{"formula": "ordered In0.5Ga0.5Te", "sg": "R3m, #160", "xc": "HSE06 hybrid DFT", "calculated least direct gap [eV]": 1.89}
{"formula": "CoK2Te3O12", "sg": "R-3m, #166", "xc": "r2SCAN+U", "calculated least direct gap [eV]": 1.61}
{"formula": "Ta2Ti2O9", "sg": "C2/c, #15", "xc": "HSE06 hybrid DFT", "calculated least direct gap [eV]": 3.94}
{"formula": "TlSbO2", "sg": "Pbcm, #57", "xc": "HSE06 hybrid DFT", "calculated least direct gap [eV]": 3.04, "calculated band gap with spin-orbit coupling [eV]": 2.97}
{"formula": "Mo3K2O10", "sg": "Pnma, #62", "xc": "HSE06 hybrid DFT", "calculated least direct gap [eV]": 4.37}
{"formula": "GdLiRb2H6", "sg": "Fm-3m, #225", "xc": "HSE06 hybrid DFT", "calculated least direct gap [eV]": 3.81}
{"formula": "Al3CuPN5", "sg": "C222_1, #20", "xc": "r2SCAN+rVV10", "calculated least direct gap [eV]": 2.29}
{"formula": "wurtzite BeSe", "xc": "HSE06 hybrid DFT", "calculated least direct gap [eV]": 4.98, "density [g/cm³]": 4.28, "energy above competing phases [meV/atom]": 7, "experimental value": "BeSe (sphalerite, F-43m): density 4.315 g/cm³; BeSe (zincblende, F-43m): smallest direct gap 5.5 eV (direct gap at zone centre)"}
{"formula": "HgCu8Ba7Si16O48", "sg": "P1, #1", "xc": "HSE06 hybrid DFT", "calculated least direct gap [eV]": 3.68, "density [g/cm³]": 4.34}
{"formula": "xenotime-type HoAsO4", "xc": "HSE06 hybrid DFT", "remark": "4f levels left out", "calculated least direct gap [eV]": 6.12, "calculated band gap with spin-orbit coupling [eV]": 6.12}
{"formula": "SnKF3", "sg": "P2_13, #198", "xc": "r2SCAN meta-GGA", "calculated least direct gap [eV]": 4.65}
{"formula": "Hf2N2Te", "sg": "P4_2/mmc, #131", "xc": "HSEsol", "calculated least direct gap [eV]": 1.46, "calculated band gap with spin-orbit coupling [eV]": 1.18, "density [g/cm³]": 9.09, "energy above competing phases [meV/atom]": 35}